Simulation summary

When Nb₂Se₅ (niobium selenide) in No. 59 is calculated with DFT (LDA), the formation energy is -0.4 eV per atom.

When ordered Mg₀.₅Cd₀.₂₅Zn₀.₂₅Se in No. 6 is calculated with DFT-PBE, the formation energy is -1.0 eV per atom.